Computed values

Within DFT-r2SCAN, a neutral O interstitial in YHg in Pm-3m (32-atom cell) is found to have a greatest distance moved by any host atom of 0.635 Å. The (1 1 0) face of LiGe2N3 in Cmc21 (14.3 Å film) was studied in DFT-r2SCAN, where its electron affinity (EA) equals 2.91 eV. Within DFT-PBE, a neutral Hf vacancy in HfC in P63/mmc (32-atom cell) is found to have a near-Fermi-level density of states (DOS, window half-width ≈ 0.4 eV) of 0.267 states/eV per atom. rock-salt HfN in Fm-3m was studied in DFT-r2SCAN, where its near-Fermi-level density of states (DOS, window half-width ≈ 0.4 eV) equals 0.295 states/eV per atom. Pb substituting for Al in wurtzite AlP in P63mc (1 in 18) was studied in DFT-PBEsol (remark: doubtful), where its total magnetic moment per cell equals 0.214 μ_B and its largest on-site spin moment equals 0.018 μ_B. Within DFT-PBEsol, the (1 1 0) face of HfTiC2 in P4/mmm (11.2 Å film) is found to have a work function φ of 4.29 eV. Within DFT-r2SCAN, a neutral vacancy on the Se sublattice (site 2 of 3) in Zn5SSe3Te in Imm2 (30-atom cell, from the pure elements) is found to have a formation energy E_f of 4.03 eV. The (111) surface of diamond-cubic Ge in Fd-3m (19.7 Å film, hydrogen-capped) was studied in DFT-PBEsol, where its excess energy per unit surface area vs. the bulk and free H2 molecules equals 0.314 J/m².